Computed values

Compound  Space group  System  Functional  Remark  Surface formation energy [J/m^2]
TaNb₅C₄ (111̄) surface  C2/m  -  r2SCAN+rVV10  -  2.95
Pt₂CuIn (212) surface  P4/mmm  -  r²SCAN  -  1.47
ReO₂F₃ (011) surface  Cmce  -  r2SCAN+rVV10  -  0.12
Na₈Tl₇Ni₈(BF₄)F₄₄ (001) surface  P1  -  r²SCAN  may be polar  0.32
Mg₂Rh₃Bi (112̄0) surface  P3̄m1  -  r²SCAN  -  1.20
ThNi₂Al₃ (112̄0) surface  P6/mmm  NM calculation  r²SCAN  -  1.78
Y₂NiRh₄B₄ (111) surface  Fmmm  NM calculation  r²SCAN  -  1.99
ZnIn₂SnAs₄ (102) surface  I4̄2m  -  r2SCAN+rVV10  -  0.75